Relaxed structures from a DFT study of SiI2 adsorbed on Si-terminated TaSi2(10-12) precovered with 15.7 Si per nm²

They can include metastable forms and reference structures, such as a clean host or a free molecule. Learned potentials proposed many of the starting structures, and made any amorphous part.

A slab (I2Si85Ta27), relaxed in rev-vdW-DF2 with the first 45 atoms held:
114
Lattice="14.3049 0 0 -4.6427 10.6756 0 0 0 27.5" pbc="T T F"
Si 10.787 1.638 6
Si 6.519 2.264 6.038
Si -0.298 5.197 6
Si 9.74 5.822 6.038
Si 2.923 8.755 6
Si -1.344 9.381 6.038
Si 13.721 0.529 6.488
Si 2.636 4.087 6.488
Si 5.857 7.646 6.488
Ta 8.317 0.564 6.88
Si 4.068 1.101 6.86
Ta 11.538 4.123 6.88
Si 7.289 4.66 6.86
Ta 0.454 7.681 6.88
Si 10.509 8.218 6.86
Ta 0.257 3.004 7.31
Ta 3.478 6.563 7.31
Ta 6.698 10.121 7.31
Ta 1.67 0.107 7.74
Ta 4.891 3.665 7.74
Ta 8.112 7.224 7.74
Si 9.069 3.049 7.759
Si -2.015 6.607 7.759
Si 1.205 10.166 7.759
Si 12.182 1.921 8.132
Si 1.098 5.48 8.132
Si 4.319 9.038 8.132
Si 6.761 2.045 8.581
Si 2.493 2.671 8.62
Si 9.981 5.604 8.581
Si 5.714 6.229 8.62
Si -1.103 9.162 8.581
Si 8.935 9.788 8.62
Si 9.695 0.936 9.069
Si -1.389 4.494 9.069
Si 1.831 8.053 9.069
Si 0.042 1.508 9.442
Si 3.263 5.067 9.442
Si 6.483 8.625 9.442
Ta 4.291 0.971 9.461
Ta 7.512 4.53 9.461
Ta 10.733 8.088 9.461
Ta 10.536 3.411 9.891
Ta -0.548 6.97 9.891
Ta 2.672 10.528 9.891
Ta 11.951 0.519 10.327
Si 5.041 3.456 10.324
Ta 0.864 4.081 10.331
Si 8.277 7.044 10.337
Ta 4.084 7.618 10.33
Si -2.84 10.575 10.297
Si 8.175 2.287 10.695
Si 11.398 5.884 10.67
Si 0.292 9.425 10.692
Si 2.754 2.488 11.174
Si 12.782 3.064 11.163
Si 5.934 5.975 11.181
Si 1.706 6.653 11.199
Si 9.162 9.526 11.196
Si 4.927 10.167 11.216
Si 5.677 1.338 11.635
Si 8.87 4.943 11.644
Si -2.155 8.419 11.661
Ta 3.491 4.994 12.045
Ta 6.762 8.488 11.999
Si 2.493 8.997 12.038
Ta 0.307 1.417 12.117
Si 10.39 1.906 12.063
Si -0.692 5.44 12.125
Ta 3.246 0.236 12.375
Ta 6.501 3.726 12.48
Ta 9.734 7.31 12.59
Ta 11.114 4.46 12.781
Si 12.147 0.23 12.928
Ta 7.927 0.902 12.922
Ta 0.104 8.012 12.906
Si 1.163 3.858 12.988
Si 4.522 7.515 12.97
Si -3.639 9.72 13.139
Si 7.332 6.22 13.242
Si 4.115 2.763 13.358
Si 8.884 3.284 13.456
Si -2.145 6.782 13.603
Si 0.924 10.448 13.579
Si -1.176 3.232 13.826
Si 1.74 6.111 13.833
Si 10.128 0.205 14.188
Si 1.851 1.482 14.278
Si 3.617 9.282 14.377
Si 4.344 5.59 14.487
Si 7.583 8.431 14.521
Si 13.844 0.585 14.697
Si 6.404 2.151 14.883
Si -1.308 10.132 14.872
Si 6.508 4.649 15.04
Si 10.41 5.891 15.112
Si 10.694 3.488 15.165
Si 9.915 8.806 15.226
Si 1.536 8.396 15.295
Si -0.852 7.866 15.448
Si 8.766 1.909 15.492
Si 3.08 3.017 15.552
Si 8.1 6.307 15.644
Si 5.596 9.061 15.893
Si 1.482 4.668 15.966
Si 5.406 0.205 16.071
Si 12.482 2.047 16.12
Si -0.801 4.197 16.112
Si 2.834 6.538 16.166
Si 10.48 0.64 16.621
Si -2.073 6.191 16.679
Si 3.928 1.619 17.246
I 2.076 0.401 18.399
I 5.181 3.084 18.838

A slab (I2Si85Ta27), relaxed in rev-vdW-DF2 with the first 45 atoms held:
114
Lattice="14.3049 0 0 -4.6427 10.6756 0 0 0 27.5" pbc="T T F"
Si 10.787 1.638 6
Si 6.519 2.264 6.038
Si -0.298 5.197 6
Si 9.74 5.822 6.038
Si 2.923 8.755 6
Si -1.344 9.381 6.038
Si 13.721 0.529 6.488
Si 2.636 4.087 6.488
Si 5.857 7.646 6.488
Ta 8.317 0.564 6.88
Si 4.068 1.101 6.86
Ta 11.538 4.123 6.88
Si 7.289 4.66 6.86
Ta 0.454 7.681 6.88
Si 10.509 8.218 6.86
Ta 0.257 3.004 7.31
Ta 3.478 6.563 7.31
Ta 6.698 10.121 7.31
Ta 1.67 0.107 7.74
Ta 4.891 3.665 7.74
Ta 8.112 7.224 7.74
Si 9.069 3.049 7.759
Si -2.015 6.607 7.759
Si 1.205 10.166 7.759
Si 12.182 1.921 8.132
Si 1.098 5.48 8.132
Si 4.319 9.038 8.132
Si 6.761 2.045 8.581
Si 2.493 2.671 8.62
Si 9.981 5.604 8.581
Si 5.714 6.229 8.62
Si -1.103 9.162 8.581
Si 8.935 9.788 8.62
Si 9.695 0.936 9.069
Si -1.389 4.494 9.069
Si 1.831 8.053 9.069
Si 0.042 1.508 9.442
Si 3.263 5.067 9.442
Si 6.483 8.625 9.442
Ta 4.291 0.971 9.461
Ta 7.512 4.53 9.461
Ta 10.733 8.088 9.461
Ta 10.536 3.411 9.891
Ta -0.548 6.97 9.891
Ta 2.672 10.528 9.891
Ta 11.955 0.522 10.341
Si 5.028 3.454 10.317
Ta 0.865 4.062 10.31
Si 8.267 7.044 10.338
Ta 4.076 7.631 10.338
Si -2.847 10.571 10.3
Si 8.187 2.291 10.687
Si 11.399 5.889 10.666
Si 0.294 9.425 10.682
Si 2.752 2.465 11.16
Si 12.773 3.063 11.19
Si 5.883 5.975 11.201
Si 1.715 6.647 11.195
Si 9.159 9.52 11.213
Si 4.924 10.185 11.227
Si 5.711 1.316 11.595
Si 8.882 4.955 11.631
Si -2.184 8.436 11.676
Ta 6.751 8.494 11.995
Ta 0.283 1.374 12.057
Si 10.384 1.932 12.076
Ta 3.435 4.932 12.147
Si -0.707 5.492 12.133
Si 2.468 9.016 12.055
Ta 3.245 0.244 12.389
Ta 6.515 3.735 12.446
Ta 9.736 7.309 12.591
Ta 11.121 4.5 12.798
Ta 7.928 0.957 12.922
Si 1.013 3.817 12.899
Ta 0.093 8.054 12.877
Si 12.129 0.219 12.958
Si 4.495 7.633 12.976
Si 7.334 6.229 13.2
Si -3.662 9.737 13.168
Si 4.283 2.571 13.269
Si 8.886 3.338 13.486
Si -2.156 6.833 13.618
Si 0.889 10.495 13.684
Si 1.542 6.16 13.793
Si -1.189 3.349 13.953
Si 10.109 0.437 14.232
Si 1.795 1.507 14.313
Si 3.625 9.433 14.378
Si 7.493 8.424 14.55
Si 4.283 5.83 14.572
Si 13.798 0.701 14.693
Si 2.762 3.672 14.678
Si 6.3 2.18 14.868
Si 6.398 4.688 14.982
Si -1.404 10.318 14.993
Si 10.677 3.623 15.208
Si 10.362 6.031 15.155
Si 9.803 8.845 15.236
Si 1.422 8.652 15.32
Si -0.978 8.006 15.412
Si 8.672 2.061 15.562
Si 8.019 6.284 15.601
Si 5.65 9.273 15.919
Si 1.382 5.027 16.018
Si 5.268 0.274 16.161
Si 12.487 2.176 16.176
Si -0.861 4.381 16.201
Si 2.784 6.858 16.202
Si 10.462 0.844 16.674
Si -2.141 6.374 16.739
Si 4.386 7.997 17.499
I 5.929 6.431 18.686
I 3.332 9.563 19.111

A slab (I2Si85Ta27), relaxed in rev-vdW-DF2 with the first 45 atoms held:
114
Lattice="14.3049 0 0 -4.6427 10.6756 0 0 0 27.5" pbc="T T F"
Si 10.787 1.638 6
Si 6.519 2.264 6.038
Si -0.298 5.197 6
Si 9.74 5.822 6.038
Si 2.923 8.755 6
Si -1.344 9.381 6.038
Si 13.721 0.529 6.488
Si 2.636 4.087 6.488
Si 5.857 7.646 6.488
Ta 8.317 0.564 6.88
Si 4.068 1.101 6.86
Ta 11.538 4.123 6.88
Si 7.289 4.66 6.86
Ta 0.454 7.681 6.88
Si 10.509 8.218 6.86
Ta 0.257 3.004 7.31
Ta 3.478 6.563 7.31
Ta 6.698 10.121 7.31
Ta 1.67 0.107 7.74
Ta 4.891 3.665 7.74
Ta 8.112 7.224 7.74
Si 9.069 3.049 7.759
Si -2.015 6.607 7.759
Si 1.205 10.166 7.759
Si 12.182 1.921 8.132
Si 1.098 5.48 8.132
Si 4.319 9.038 8.132
Si 6.761 2.045 8.581
Si 2.493 2.671 8.62
Si 9.981 5.604 8.581
Si 5.714 6.229 8.62
Si -1.103 9.162 8.581
Si 8.935 9.788 8.62
Si 9.695 0.936 9.069
Si -1.389 4.494 9.069
Si 1.831 8.053 9.069
Si 0.042 1.508 9.442
Si 3.263 5.067 9.442
Si 6.483 8.625 9.442
Ta 4.291 0.971 9.461
Ta 7.512 4.53 9.461
Ta 10.733 8.088 9.461
Ta 10.536 3.411 9.891
Ta -0.548 6.97 9.891
Ta 2.672 10.528 9.891
Ta 11.953 0.515 10.303
Si 5.037 3.454 10.322
Ta 0.861 4.058 10.338
Si 8.268 7.041 10.35
Ta 4.072 7.616 10.323
Si -2.845 10.57 10.293
Si 8.19 2.297 10.684
Si 11.399 5.871 10.683
Si 0.284 9.431 10.684
Si 2.759 2.484 11.164
Si 5.9 5.974 11.198
Si 1.691 6.631 11.19
Si 9.151 9.518 11.208
Si 4.927 10.185 11.184
Si 12.766 3.056 11.253
Si 5.703 1.319 11.607
Si 8.904 4.945 11.648
Si -2.172 8.433 11.644
Ta 0.324 1.355 12.01
Ta 6.732 8.512 12.019
Si 2.45 9.004 12.025
Si 10.412 1.933 12.084
Si -0.719 5.512 12.144
Ta 3.459 4.964 12.152
Ta 3.243 0.265 12.384
Ta 6.526 3.731 12.457
Ta 9.73 7.31 12.595
Si 12.186 0.315 12.874
Ta 7.932 0.94 12.902
Ta 11.139 4.493 12.852
Si 4.463 7.53 12.927
Ta 0.075 8.065 12.875
Si 0.882 3.799 12.979
Si -3.635 9.729 13.137
Si 7.343 6.215 13.214
Si 4.261 2.616 13.284
Si 8.911 3.307 13.494
Si -2.174 6.848 13.625
Si 0.881 10.492 13.705
Si 1.647 6.269 13.769
Si 10.127 0.073 14.016
Si 1.761 1.574 14.299
Si -1.211 3.603 14.333
Si 3.5 9.336 14.314
Si 7.553 8.376 14.533
Si 13.865 0.556 14.627
Si 4.336 5.845 14.626
Si 2.704 3.772 14.657
Si 6.343 2.173 14.86
Si 6.446 4.682 15.014
Si -1.401 10.416 14.988
Si 10.436 5.975 15.243
Si 9.865 8.815 15.206
Si 10.622 3.572 15.289
Si 8.72 1.855 15.431
Si -1.052 8.114 15.407
Si 1.375 8.657 15.395
Si 8.094 6.271 15.598
Si 5.466 8.934 15.786
Si 12.363 1.82 16.007
Si 1.535 5.337 16.029
Si 5.259 0.335 16.177
Si 10.414 0.493 16.436
Si -0.734 4.879 16.361
Si 3.071 7.051 16.398
Si -2.226 6.682 16.903
Si -0.902 2.99 17.743
I 1.297 2.025 18.425
I 11.841 3.236 19.652

A slab (I2Si85Ta27), relaxed in rev-vdW-DF2 with the first 45 atoms held:
114
Lattice="14.3049 0 0 -4.6427 10.6756 0 0 0 27.5" pbc="T T F"
Si 10.787 1.638 6
Si 6.519 2.264 6.038
Si -0.298 5.197 6
Si 9.74 5.822 6.038
Si 2.923 8.755 6
Si -1.344 9.381 6.038
Si 13.721 0.529 6.488
Si 2.636 4.087 6.488
Si 5.857 7.646 6.488
Ta 8.317 0.564 6.88
Si 4.068 1.101 6.86
Ta 11.538 4.123 6.88
Si 7.289 4.66 6.86
Ta 0.454 7.681 6.88
Si 10.509 8.218 6.86
Ta 0.257 3.004 7.31
Ta 3.478 6.563 7.31
Ta 6.698 10.121 7.31
Ta 1.67 0.107 7.74
Ta 4.891 3.665 7.74
Ta 8.112 7.224 7.74
Si 9.069 3.049 7.759
Si -2.015 6.607 7.759
Si 1.205 10.166 7.759
Si 12.182 1.921 8.132
Si 1.098 5.48 8.132
Si 4.319 9.038 8.132
Si 6.761 2.045 8.581
Si 2.493 2.671 8.62
Si 9.981 5.604 8.581
Si 5.714 6.229 8.62
Si -1.103 9.162 8.581
Si 8.935 9.788 8.62
Si 9.695 0.936 9.069
Si -1.389 4.494 9.069
Si 1.831 8.053 9.069
Si 0.042 1.508 9.442
Si 3.263 5.067 9.442
Si 6.483 8.625 9.442
Ta 4.291 0.971 9.461
Ta 7.512 4.53 9.461
Ta 10.733 8.088 9.461
Ta 10.536 3.411 9.891
Ta -0.548 6.97 9.891
Ta 2.672 10.528 9.891
Ta 11.935 0.526 10.317
Si 5.035 3.452 10.339
Ta 0.856 4.06 10.296
Si 8.261 7.026 10.333
Ta 4.093 7.603 10.317
Si -2.792 10.591 10.328
Si 8.16 2.291 10.686
Si 11.39 5.86 10.707
Si 0.31 9.43 10.668
Si 12.763 3.054 11.138
Si 9.122 9.522 11.148
Si 2.762 2.444 11.191
Si 5.946 5.994 11.228
Si 1.705 6.63 11.187
Si 4.926 10.168 11.218
Si 8.895 4.922 11.633
Si 5.628 1.332 11.673
Si -2.144 8.478 11.667
Ta 0.273 1.404 12.029
Ta 6.761 8.484 12.022
Si 2.5 8.96 11.985
Si 10.388 1.931 12.087
Ta 3.468 4.984 12.066
Si -0.704 5.44 12.111
Ta 6.479 3.76 12.491
Ta 9.793 7.311 12.483
Ta 3.247 0.255 12.619
Ta 0.113 7.967 12.808
Si 12.117 0.209 12.9
Ta 7.899 0.904 12.909
Si 1.164 3.851 12.892
Ta 11.087 4.485 12.945
Si 4.502 7.586 12.962
Si -3.743 9.744 13.088
Si 7.417 6.255 13.336
Si 4.05 2.774 13.441
Si 8.83 3.27 13.464
Si 1.024 10.301 13.548
Si -1.078 3.199 13.632
Si -2.128 6.856 13.589
Si 1.636 6.047 13.893
Si 10.084 0.153 14.153
Si 1.627 1.633 14.211
Si 3.522 9.342 14.378
Si 4.184 5.762 14.491
Si 13.649 0.738 14.648
Si 7.294 8.381 14.642
Si 6.303 2.349 14.835
Si 6.301 4.765 15.023
Si 9.939 6.243 14.967
Si 1.465 8.294 15.136
Si 9.693 8.84 15.102
Si -2.245 10.011 15.247
Si 4.634 0.686 15.287
Si -0.913 8.069 15.398
Si 8.552 1.818 15.461
Si 10.029 3.855 15.467
Si 11.986 2.325 15.671
Si 2.853 3.025 15.659
Si -0.919 4.245 15.891
Si -2.209 6.191 16.045
Si 7.749 6.355 16.021
Si 5.392 9.132 15.968
Si 1.331 4.782 16.052
Si 2.763 6.633 16.293
Si 10.337 0.744 16.604
Si 2.573 1.011 16.924
I 0.314 1.237 18.183
I 4.184 0.541 18.8

A slab (Si84Ta27), relaxed in rev-vdW-DF2 with the first 45 atoms held:
111
Lattice="14.3049 0 0 -4.6427 10.6756 0 0 0 27.5" pbc="T T F"
Si 10.787 1.638 6
Si 6.519 2.264 6.038
Si -0.298 5.197 6
Si 9.74 5.822 6.038
Si 2.923 8.755 6
Si -1.344 9.381 6.038
Si 13.721 0.529 6.488
Si 2.636 4.087 6.488
Si 5.857 7.646 6.488
Ta 8.317 0.564 6.88
Si 4.068 1.101 6.86
Ta 11.538 4.123 6.88
Si 7.289 4.66 6.86
Ta 0.454 7.681 6.88
Si 10.509 8.218 6.86
Ta 0.257 3.004 7.31
Ta 3.478 6.563 7.31
Ta 6.698 10.121 7.31
Ta 1.67 0.107 7.74
Ta 4.891 3.665 7.74
Ta 8.112 7.224 7.74
Si 9.069 3.049 7.759
Si -2.015 6.607 7.759
Si 1.205 10.166 7.759
Si 12.182 1.921 8.132
Si 1.098 5.48 8.132
Si 4.319 9.038 8.132
Si 6.761 2.045 8.581
Si 2.493 2.671 8.62
Si 9.981 5.604 8.581
Si 5.714 6.229 8.62
Si -1.103 9.162 8.581
Si 8.935 9.788 8.62
Si 9.695 0.936 9.069
Si -1.389 4.494 9.069
Si 1.831 8.053 9.069
Si 0.042 1.508 9.442
Si 3.263 5.067 9.442
Si 6.483 8.625 9.442
Ta 4.291 0.971 9.461
Ta 7.512 4.53 9.461
Ta 10.733 8.088 9.461
Ta 10.536 3.411 9.891
Ta -0.548 6.97 9.891
Ta 2.672 10.528 9.891
Ta 11.95 0.517 10.33
Si 5.044 3.453 10.32
Ta 0.867 4.077 10.343
Si 8.28 7.047 10.338
Ta 4.086 7.62 10.335
Si -2.834 10.57 10.296
Si 8.167 2.283 10.7
Si 11.402 5.886 10.675
Si 0.291 9.438 10.688
Si 2.758 2.474 11.169
Si 12.779 3.065 11.158
Si 5.936 5.979 11.177
Si 1.702 6.666 11.197
Si 9.166 9.523 11.199
Si 4.925 10.165 11.228
Si 8.873 4.945 11.641
Si 5.665 1.331 11.654
Si -2.167 8.414 11.667
Ta 3.496 5.005 12.017
Ta 6.765 8.485 12.001
Si 2.482 9.008 12.035
Ta 0.3 1.417 12.099
Si 10.388 1.907 12.055
Si -0.689 5.444 12.13
Ta 3.25 0.222 12.382
Ta 6.498 3.722 12.479
Ta 9.737 7.302 12.603
Ta 11.115 4.455 12.778
Si 12.134 0.228 12.93
Ta 0.098 8.021 12.888
Ta 7.919 0.89 12.951
Si 1.189 3.813 13.037
Si 4.521 7.532 12.983
Si -3.631 9.721 13.146
Si 7.337 6.214 13.238
Si 4.076 2.8 13.351
Si 8.892 3.276 13.447
Si -2.129 6.789 13.63
Si 0.96 10.471 13.615
Si 1.768 6.052 13.743
Si -1.183 3.211 13.805
Si 10.125 0.21 14.207
Si 1.844 1.479 14.225
Si 4.394 5.559 14.434
Si 3.593 9.28 14.425
Si 7.593 8.436 14.52
Si 13.833 0.586 14.685
Si 6.4 2.185 14.853
Si -1.087 10.213 14.936
Si 6.537 4.652 15.049
Si 10.456 5.866 15.13
Si 10.697 3.474 15.159
Si 1.584 8.069 15.167
Si 9.908 8.814 15.225
Si 8.766 1.929 15.508
Si -0.779 7.907 15.485
Si 8.142 6.32 15.627
Si 3.253 2.659 15.653
Si 1.622 4.348 15.903
Si 5.602 9.072 15.89
Si 12.464 2.026 16.109
Si -0.709 4.11 16.084
Si 2.853 6.284 16.141
Si 4.921 1.022 16.434
Si -1.97 6.146 16.64
Si 10.466 0.642 16.65
